First-principles data

[rev-vdW-DF2] reaction HCl* → Cl* + H* on Si-terminated tetragonal MoSi2(112) precovered with 3.2 CH per nm², in-plane cell area 1.24 nm² (remark: not checked against measurements): reaction energy for separately adsorbed reactants and products = -2.11 eV
[ωB97M-V//ωB97X-D3(BJ)] gas-phase dissociative electron attachment e⁻ + AlH(tBu) → Al(tBu) + H⁻ (remark: not checked against measurements): thermodynamic threshold energy at 0 K = 1.12 eV
[r2SCAN+rVV10] antipolar o-ZrO₂ (Pbca) containing 6.25% Gd and 3.12% Si on a cation basis plus compensating V_O on 1.56% of the O sublattice, fully relaxed Zr₂₉Gd₂SiO₆₃ supercell, one special quasi-random structure (remark: not checked against measurements): energy relative to the polar orthorhombic Pca2_1 phase = -2.4 meV per formula unit
[PBEsol on HSE06 geometries] GaN, Cu_Ga, charge +1, spin 3/2, about C3v symmetry, nucleus: Ga with 4 N at 1.94 to 1.96 Å, 6.37 Å from the atom with the most spin, mean of 6 alike (remark: the sign means little, as η is near 1): e²qQ/h for ⁶⁹Ga = 1.97 MHz
[r2SCAN+rVV10] Cl adsorbed on clean Mo(110), coverage 14.3 nm⁻², surface area of 0.84 nm² per cell (remark: a rebuilt layer, which a real surface needn't reach): number of cleaved back bonds in the supercell = 6
[r2SCAN+rVV10] Co on Ag(110) in pseudomorphic registry (remark: this method missed its lab check on wetting): cohesive energy per atom of the first monolayer on the substrate, including film–substrate bonding, vs. free atoms (positive = bound) = 3.61 eV, overlayer-to-subsurface energy difference per atom, E_sub − E_surf, for the first ML capped by one substrate layer = -0.15 eV
[rev-vdW-DF2] reaction CoCp(CO)2* + H* → Co(CO)2* + CpH* on Co/Si-terminated CoSi(100) (remark: this method puts whole depositions too far uphill): reaction energy for separately adsorbed reactants and products = -0.60 eV
[ωB97M-V//ωB97X-D3(BJ)] the gas-phase dissociative electron attachment e⁻ + Ru(MeCp)(dmpd) → Ru(dmpd) + MeCp⁻, dmpd: 2,4-dimethylpentadienyl (remark: not checked against measurements): thermodynamic threshold energy at 0 K = 3.73 eV